Calculated properties

crystal & case & functional & remark & result \\
\hline
clean Si(100)-p(2×2) with buckled dimers & one impact of a neutral 25 eV Ar atom, incident along the normal, aimed at a point 0.1 Å from the highest Si atom, on a line that passes 0.10 Å from Si at the top and 1.82 Å from Si 1.4 Å below the top, slab at 0 K, at the moment of the greatest force on the projectile & PBEsol on r2SCAN geometries & not checked against measurements; one trajectory, not a mean & E_pot relative to the resting slab plus the isolated projectile 9.28 eV \\
N on O's site in amorphous InGaZnO4 of low density (4.75 g/cm³) & at an O site originally bonded to In at 2.11 Å, In at 2.14 Å, In at 2.26 Å, Fermi level at the conduction band minimum, against ½N2 and ½O2 & DFT (r2SCAN) & a learned potential made the glass; not checked against measurements, and a related check on crystals missed; one site in one model & defect formation energy, q = +1 5.32 eV; defect formation energy, q = -1 3.99 eV \\
native oxide of Co metal (wurtzite CoO(0001) model, 5.7 bridging OH groups per nm²) & reaction MoCl5 → MoCl4* + Cl* at a full inhibitor layer of acetic acid (bound by AcOH + OH* → C2H3O2* + H2O; 5.7 per nm²), less one molecule per cell,, 1.40 nm² cell, gas at 10 Pa & transition-state theory on HSE06-D3(BJ)//r2SCAN+rVV10 & not checked against measurements; from a constrained structure, not a true saddle; in the adsorbed product the ligand only bridges to the surface; its electronic state is in doubt; other bonds change too; the rate leaves out the wait in a deeper state, so may be far too fast; the top may be a constrained point on the way into the layer; with estimated vibrations & log₁₀ of the net reaction rate per surface site (s⁻¹) at 250 °C, side reactions ignored 1.4; log₁₀ of the net reaction rate per surface site (s⁻¹) at 400 °C, side reactions ignored 1.1; log₁₀ of the net reaction rate per surface site (s⁻¹) at 550 °C, side reactions ignored 0.9 \\
Cl-covered m-HfO2(-111) (terminal: 2.3 nm⁻², bridging: 6.9 nm⁻²) & reaction Cl* + BuSH → SBu* + HCl (BuSH = butanethiol), 1.31 nm² cell & r2SCAN+rVV10 & includes the strain of a crowded layer & Bader charge of the reacting Hf atom at the transition state 2.65 e; Bader charge of the reacting Cl atom at the transition state -0.66 e; Bader charge of the reacting S atom at the transition state -0.36 e; Bader charge of the reacting H atom at the transition state 0.26 e \\
otherwise unpassivated Si(001)-(2×1) with Ge in the topmost layer & reaction H* + H* → H2(g) (recombinative desorption) at neighbouring atoms of two dimers in one row (Ge-H and Ge-H), 2.36 nm² cell & RPBE//r2SCAN+rVV10 & not checked against measurements; a state with two lone dangling bonds may have a lower, spin-polarized form & overall reaction energy, products separated 0.31 eV; ΔE(ads. products), pre-desorption reaction energy 0.34 eV; product desorption energy -0.03 eV \\
MoF6* dissociation to MoF5* + F* on H/Mo(110) with 10.7 H atoms/nm² & 1.12 nm² cell & harmonic transition-state theory on r2SCAN+rVV10//rev-vdW-DF2 & the same calculation in rev-vdW-DF2 missed its lab check on clean surfaces' barriers; the barrier may be too low, as DFT didn't follow the whole path; no saddle was found on the path; may be too fast, as any rise to the separated fragments isn't counted & log10(reaction probability per collision from the gas) at 300 °C, site blocking by the layer ignored 0.0 \\
Cu2O(100) slab with 5.6 bridge-bonded OH per nm² (native Cu oxide model) & reaction HfCl4 → HfCl3* + Cl* at a full inhibitor layer of acetylacetone (enol) (bound by Hacac + OH* → C5H7O2* + H2O; 2.8 per nm²), 1.43 nm² cell & optB88-vdW//r2SCAN+rVV10 & not checked against measurements; in the adsorbed product the ligand only bridges to the surface & energy of the adsorbed products relative to the separated reactants -0.70 eV \\
otherwise H-passivated Ge(110) surface & reaction SiH2Cl2(g) → SiH2Cl* + Cl* (dissociative adsorption) at two bonded surface atoms (bare Ge and bare Ge), 1.36 nm² cell & transition-state theory on rev-vdW-DF2//r2SCAN+rVV10 & r2SCAN+rVV10 missed its lab check on barriers & log10 of the reaction rate per free site in s⁻¹ from the gas at 1 Torr and 300 °C -1.7; log10 of the reaction rate per free site in s⁻¹ from the gas at 1 Torr and 400 °C -1.3; log10 of the reaction rate per free site in s⁻¹ from the gas at 1 Torr and 500 °C -1.0; log10(k/s⁻¹) from the adsorbed state at 300 °C 6.8; log10(k/s⁻¹) from the adsorbed state at 400 °C 7.5; log10(k/s⁻¹) from the adsorbed state at 500 °C 8.0 \\